Calculated properties

1. Zr3CoNi4Si4 (Pm): PBEsol mean distance from the Zr site to its first shell of neighbours 2.911 Å
2. ZrO2 (C2/m): r2SCAN mean distance from the Zr site to its first shell of neighbours 2.097 Å
3. ZrMoN2 (P-6): PBEsol (remark: doubtful) mean distance from the Zr site to its first shell of neighbours 2.192 Å
4. ZrSi2CGe2 (Cm): r2SCAN mean distance from the Zr site to its first shell of neighbours 2.243 Å